Formula; Space group; System; Functional; Remark; Result; experiment
MoTaN; P4/nmm; substitutional Sn impurity at the Ta site (Sn_Ta), 1 in 8; optB88-vdW; -; density of states N(E) averaged over approximately EF ± 0.4 eV 0.323 states/eV per atom; -
CuAgLa (001) surface; C2/m; 11.5 Å film; r²SCAN+SOC; -; calculated VBM–CBM gap 0.00 eV; -
Ni; Fm-3m; (111) surface, 6.0 Å film; LDA; doubtful: it includes the strain energy of another functional's geometry; surface energy per unit area 2.54 J m⁻²; Ni (Fm-3m): mean surface energy 1.73 J/m²
Sn₃Zn₅Sr₂; Cmm2; substitutional Ca impurity at the Sr site (Ca_Sr) (next to 4 Sn and 12 Zn), 1 in 6; PET-MAD-S 1.6 (machine-learned potential); -; substitution energy 0.30 eV; -
YIr3; C2/m; (100) surface, 12.9 Å film; PET-OMAD-S (machine-learned potential); -; surface energy per unit area 2.05 J m⁻²; -
Ta₅TiC₃; R3; neutral vacant Ti site (Vac_Ti), 36-atom cell; TM; -; density of states N(E) averaged over approximately EF ± 0.4 eV 0.500 states/eV per atom; -
NiCu; Pmma; -; EAM (force field); -; V/N 11.5 A^3/atom; -
Ga5AlP5As; P3m1; neutral Ga vacancy (site 1 of 5), 48-atom cell; LAK; doubtful: the moment doesn't fit the electron count, so bands are partly filled on this k-mesh; "total spin magnetic moment of the cell 1.221 μ_B; largest atomic spin magnetic moment 0.324 μ_B"; -
Al₂Mn₃Si₃; P-1; substitutional Sb impurity at the Si site (Sb_Si) (next to 1 Al and 6 Mn), 1 in 12; r2SCAN; doubtful; "cell length a 4.678 Å; cell length b 6.457 Å; c lattice constant 7.637 Å; average of the 7 shortest interatomic distances from the doping site 2.534 Å; relative change in volume per atom 3.661 %"; -
In₂Mg₆N; Fm-3m; -; r²SCAN+D3(BJ)-ATM+SOC; -; V/N 18.8 A^3/atom; -
Rb2NaMnF6; I4/mmm; Co substituting for Mn, 1 in 4; PBEsol; doubtful: the moment doesn't fit the electron count, so bands are partly filled on this k-mesh; "total spin magnetic moment of the cell 15.03 μ_B; largest atomic spin magnetic moment 3.215 μ_B"; -
Au₈Ir; I4/mmm; substitutional Cu impurity at the Au site (Cu_Au) (next to 11 Au and 1 Ir), 6.25% Cu; vdW-DF-cx; -; density of states N(E) averaged over approximately EF ± 0.4 eV 0.553 states/eV per atom; -
Al₂Sc (11-20) surface; P6/mmm; 8.9 Å film; LDA; -; vacuum work function 4.04 eV; -
Fe₃N₂ (001) surface; Pnma; 16.5 Å film; r2SCAN; -; surface energy per unit area 1.73 J m⁻²; -
BaCuCrTe3; P21/m; (010) surface, 4.2 Å film; PBEsol+SOC; -; ionisation energy 4.53 eV; -
Sn₄Ir; -; (100) film, about 13 Å thick, with Ga for the outermost Sn; HSE06; -; calculated VBM–CBM gap 0.00 eV; -